r2SCAN run on Sc5IrPt4 (space group P4/mmm), neutral platinum vacancy (14-fold site), 40-atom supercell finished: density of states within about 0.4 eV of the Fermi level = 0.591 states/eV per atom
PBEsol run on Y3Ag2Al (space group P-3m1), (10-10) surface, d_slab = 4.4 Å finished: density of states within about 0.2 eV of the Fermi level = 1.121 states/eV per atom
r2SCAN run on Mg3NiO4 (space group Cmmm) finished: largest spin moment on one atom = 1.668 μB
r2SCAN run on Ga5AlP3As3 (space group P3m1), tin on the gallium site (site 1 of 5), 1 of 15 replaced (remark: doubtful) finished: substitution energy = 1.94 eV
HSE06 run on Ti2CSn (space group C2/m) finished: volume = 14.9 Å³ per atom
PET-MAD-S 1.6 (machine-learned potential) run on Ba8Ca (space group I4/mmm), (101) surface, 11.2 Å film finished: surface energy = 0.36 J/m²
PET-OMat-S (machine-learned potential) run on VSnS4 (space group P21/c) finished: shear modulus (Hill average) = 37.94 GPa, Young's modulus (Hill average) = 93.57 GPa, Poisson's ratio (Hill average) = 0.233, longitudinal speed of sound in a polycrystal = 5.109 km/s, transverse speed of sound in a polycrystal = 3.014 km/s, elastic Debye temperature = 367.9 K
r2SCAN+D3(BJ) run on NdTe3 (space group Cmcm), 2D sheet, 1L nanosheet finished: magnetic moment = 0.75 μB per atom
HSE06 run on TaV5W6, (001) film, about 13 Å thick ({110} on the underlying cubic axes) finished: calculated band gap = 0.00 eV
r2SCAN+D3(BJ) run on Ga2PbBr6 (space group R3) finished: lattice constant a = 6.872 Å, lattice constant c = 22.11 Å
HISS run on Ir16SiO31 (space group R3) finished: density of states within about 0.4 eV of the Fermi level = 0.415 states/eV per atom
r2SCAN run on Sc8PdCu2 (space group C2/m), (110) surface, d_slab = 4.5 Å finished: calculated band gap = 0.00 eV
MS0 run on NaLi2LaP2 (space group P-3m1) finished: calculated smallest direct gap = 1.570 eV
mTASK run on In2Ga2SSe3 (space group Pm), 2D sheet, 1L nanosheet (remark: doubtful) finished: ionization energy = 6.26 eV
r2SCAN run on Ti3Ni3GeSi2, (10-10) slab, ~10 Å thick, indexed on the ordered crystal's axes, outermost Si replaced by V finished: work function = 3.53 eV
HSE06 run on Mg2LaAg (space group F-43m), Au substituting for Mg (next to 4 Ag and 4 Mg), 1 in 16 finished: substitution energy = -0.25 eV